{"compound": "trigonal AuCuSb2", "space_group": "P-3m1", "system": "substitutional Co impurity at the Cu site (Co_Cu), 1 of 9 replaced", "method": "DFT (PBE)", "remark": "doubtful: it includes the strain energy of another functional's geometry", "energy of substitution [eV]": 0.0}
{"compound": "rutile TiO2", "space_group": "P42/mnm", "system": "(101) surface, 9.9 Å film", "method": "DFT (PBEsol)", "average nearest-neighbor distance [angstrom]": 1.838, "z_max − z_min of the slab's atomic positions [angstrom]": 8.876, "shortest interatomic distance [angstrom]": 1.811}